| Compound | Symmetry | Case | Theory | Ionization potential [eV] |
|---|---|---|---|---|
| orthorhombic Ni₅GeO₄(BO₃)₂ | Pmc2₁ | (120) surface plane | r2SCAN+U | 4.77 |
| orthorhombic LiLa₄AlO₈ | Cmmm | (131) surface plane | DFT-r2SCAN | 5.82 |
| LiBiSiO4 | Pnma | (011) surface | DFT-r2SCAN | 5.99 |
| Ni(BF4)F | C2/c | (110) surface | r2SCAN+U | 9.55 |
| orthorhombic germanous oxide (GeO) | P2₁2₁2₁ | (010) surface plane | DFT-r2SCAN | 5.56 |
| Ba5Ta4O15 | P-3m1 | (0001) surface | DFT-r2SCAN | 4.97 |
| Tl2SeBr4Cl2 | I4/mmm | (101) surface | DFT-r2SCAN | 6.92 |
| monoclinic LuTa₃O₉ | P2₁/m | (102̄) surface plane | r2SCAN+rVV10 | 7.22 |